ZrO2 in the antipolar Pbca phase with Sc substituting on 6.25% of cation sites and O-site vacancies on 1.56% (compensating) plus 3.12% (uncompensated) of O sites, zero external stress, random alloy modelled by one Zr30Sc2O61 SQS | DFT-LDA (remark: not checked against measurements) | shortest pseudocubic lattice parameter 4.985 Å | median of the three pseudocubic lattice parameters 5.018 Å | longest pseudocubic axis 5.197 Å
polar orthorhombic (Pca21) Hf0.5Zr0.5O2 with Ce on 12.5% of the cation sites, epitaxial constraint: polar phase (111), biaxial strain -2%, orientation of lowest energy for this phase, 1 SQS, Hf14Zr14Ce4O64 | DFT (PBEsol) (remark: not checked against measurements) | shortest pseudocubic lattice parameter 5.068 Å | median of the three pseudocubic lattice parameters 5.092 Å | longest pseudocubic axis 5.225 Å
C-substituted m-phase Hf0.5Zr0.5O2 (P21/c) with an anion-site C fraction of 3.12% and a compensating O-vacancy fraction of 3.12%, zero external stress, random alloy modelled by one Hf16Zr16C2O60 SQS | HSE06 hybrid DFT (remark: not checked against measurements) | shortest pseudocubic lattice parameter 5.146 Å | median of the three pseudocubic lattice parameters 5.202 Å | longest pseudocubic axis 5.315 Å
antipolar orthorhombic (Pbca) ZrO2 with Sc on 6.25% of the cation sites and W on 3.12% of the cation sites, stress-free, one quasi-random Zr29Sc2WO64 cell | r²SCAN+rVV10 (remark: not checked against measurements) | shortest pseudocubic lattice parameter 5.020 Å | median of the three pseudocubic lattice parameters 5.075 Å | longest pseudocubic axis 5.249 Å